Calculated properties

transition-state theory on optB88-vdW//r²SCAN+rVV10 run on bare TiN(100) surface, reaction Mo(PhEt)2 → Mo(PhEt)* + PhEt* (Mo(PhEt)2 = bis(ethylbenzene)molybdenum) at a full inhibitor layer of butanethiol (bound by BuSH → C4H9S* + ½ H2; 5.6 per nm²), surface cell area 1.78 nm², p = 10 Pa (remark: not checked against measurements; a structure isn't fully relaxed; from a constrained structure, not a true saddle; its electronic state is in doubt; the final products' energy is unknown; the inhibitors move aside, over an unknown barrier; the reference layer relaxed to a lower form; with estimated vibrations) finished: log₁₀ of the net reaction rate per surface site (s⁻¹) at 150 °C, side reactions ignored = -111.0, log₁₀ of the net reaction rate per surface site (s⁻¹) at 250 °C, side reactions ignored = -90.1, log₁₀ of the net reaction rate per surface site (s⁻¹) at 350 °C, side reactions ignored = -75.9
transition-state theory on rev-vdW-DF2//r²SCAN+rVV10 run on pristine Ru(0001), reaction [C6H13S]* + Ru(tmm)(CO)3 → [C6H13S]Ru(tmm)(CO)2* + CO (Ru(tmm)(CO)3 = tricarbonyl(trimethylenemethane)ruthenium) at a full inhibitor layer of hexanethiol (bound by HexSH → C6H13S* + ½ H2; 5.7 per nm²), less one molecule per cell,, surface cell area 1.57 nm², p = 10 Pa (remark: not checked against measurements; from a constrained structure, not a true saddle; the final products' energy is unknown; with estimated vibrations) finished: log₁₀ of the net reaction rate per surface site (s⁻¹) at 150 °C, side reactions ignored = -27.6, log₁₀ of the net reaction rate per surface site (s⁻¹) at 250 °C, side reactions ignored = -22.5, log₁₀ of the net reaction rate per surface site (s⁻¹) at 350 °C, side reactions ignored = -19.1
transition-state theory on HSE06-D3(BJ)//r²SCAN+rVV10 run on a-Al₂O₃ with an OH site density of 7.2 sites/nm², reaction O-H* + Mo(NtBu)2(NMe2)2 → O-Mo(NtBu)2(NMe2)* + HNMe2 (Mo(NtBu)2(NMe2)2 = bis(tert-butylimido)bis(dimethylamido)molybdenum) at a full inhibitor layer of (dimethylamino)trimethylsilane (bound by SiMe3(NMe2) + H* → SiC3H9* + C2H7N; 2.7 per nm²), less one molecule per cell,, surface cell area 1.11 nm², p = 10 Pa (remark: not checked against measurements; a surface atom is drawn up, over an unknown barrier; crowded by its periodic images; from a constrained structure, not a true saddle; one patch of a glass that a learned potential made; the slab has a lower form; the true top may be higher; with estimated vibrations) finished: log₁₀ of the net reaction rate per surface site (s⁻¹) at 150 °C, side reactions ignored = -2.5, log₁₀ of the net reaction rate per surface site (s⁻¹) at 250 °C, side reactions ignored = -3.1, log₁₀ of the net reaction rate per surface site (s⁻¹) at 350 °C, side reactions ignored = -3.5
transition-state theory on r²SCAN+rVV10 run on pristine W(110), reaction [C2H5O]* + Ru(tmm)(CO)3 → [C2H5O]Ru(tmm)(CO)2* + CO (Ru(tmm)(CO)3 = tricarbonyl(trimethylenemethane)ruthenium) at a full inhibitor layer of ethanol (bound by EtOH → C2H5O* + ½ H2; 6.7 per nm²), surface cell area 1.48 nm², p = 10 Pa (remark: not checked against measurements; from a constrained structure, not a true saddle; the final products' energy is unknown; with estimated vibrations) finished: log₁₀ of the net reaction rate per surface site (s⁻¹) at 150 °C, side reactions ignored = -61.7, log₁₀ of the net reaction rate per surface site (s⁻¹) at 250 °C, side reactions ignored = -50.7, log₁₀ of the net reaction rate per surface site (s⁻¹) at 350 °C, side reactions ignored = -43.1
transition-state theory on rev-vdW-DF2//r²SCAN+rVV10 run on a-Si₃N₄ surface bearing 4.3 NH₂ groups and 4.3 NH groups per nm², reaction [C2H3O2]* + Ru(EtCp)2 → EtCp* + [C2H3O2]Ru(EtCp) (Ru(EtCp)2 = bis(ethylcyclopentadienyl)ruthenium) at a full inhibitor layer of acetic acid (bound by AcOH + NH2* → C2H3O2* + NH3; 4.3 per nm²), less one molecule per cell,, surface cell area 1.16 nm², p = 10 Pa (remark: not checked against measurements; from a constrained structure, not a true saddle; its edge-sharing tetrahedra may be unusually reactive; one patch of a glass that a learned potential made; the final products' energy is unknown; the slab has a lower form; with estimated vibrations) finished: log₁₀ of the net reaction rate per surface site (s⁻¹) at 150 °C, side reactions ignored = -52.9, log₁₀ of the net reaction rate per surface site (s⁻¹) at 250 °C, side reactions ignored = -43.1, log₁₀ of the net reaction rate per surface site (s⁻¹) at 350 °C, side reactions ignored = -36.4
transition-state theory on rev-vdW-DF2//r²SCAN+rVV10 run on methylated amorphous SiO₂ with 2.8 Si-CH₃/nm² and 1.4 OH/nm² (model of SiOCH), reaction O-H* + Ta(NtBu)(NMe2)3 → O-Ta(NtBu)(NMe2)2* + HNMe2 (Ta(NtBu)(NMe2)3 = (tert-butylimido)tris(dimethylamido)tantalum), surface cell area 1.45 nm², p = 10 Pa (remark: this method missed its lab check on sticking probabilities; an upper limit; no saddle was found; one patch of a glass that a learned potential made; the slab may have a lower form) finished: log₁₀ of the net reaction rate per surface site (s⁻¹) at 150 °C, side reactions ignored = 4.1, log₁₀ of the net reaction rate per surface site (s⁻¹) at 250 °C, side reactions ignored = 4.1, log₁₀ of the net reaction rate per surface site (s⁻¹) at 350 °C, side reactions ignored = 4.0, log₁₀ of the net reaction rate per surface site (s⁻¹) at 450 °C, side reactions ignored = 4.0
transition-state theory on HSE06-D3(BJ)//r²SCAN+rVV10 run on a-HfO₂ with an OH site density of 6.7 sites/nm², reaction Hf(NMe2)4 → Hf(NMe2)3* + NMe2* (Hf(NMe2)4 = tetrakis(dimethylamido)hafnium), surface cell area 1.19 nm², p = 10 Pa (remark: r2SCAN+rVV10 missed its lab check on sticking probabilities; crowded by its periodic images; includes a rearrangement of the surface; one patch of a glass that a learned potential made; the product can fall back, so it assumes a further step that takes 1 s; with estimated vibrations) finished: log₁₀ of the net reaction rate per surface site (s⁻¹) at 150 °C, side reactions ignored = -11.5, log₁₀ of the net reaction rate per surface site (s⁻¹) at 250 °C, side reactions ignored = -9.9, log₁₀ of the net reaction rate per surface site (s⁻¹) at 350 °C, side reactions ignored = -11.5, log₁₀ of the net reaction rate per surface site (s⁻¹) at 450 °C, side reactions ignored = -12.8